DFT results

* La on Ta's site in amorphous Ta39Al14N47, mean over sites: RPBE on r2SCAN geometries (remark: not checked against measurements; a learned potential made the glass) substitution energy (against bulk La and bulk Ta) 0.78 eV
* Cu in place of one Ru atom in the top plane of the Ru(10-11) surface: RPBE on rescaled rev-vdW-DF2 geometries (remark: the same calculation in rev-vdW-DF2 missed its lab check on pure metals) substitution energy (Cu taken from solid Cu, Ru returned to solid Ru) -0.15 eV, segregation energy (from the like site 4.4 Å deep, negative if this site is favored) -0.99 eV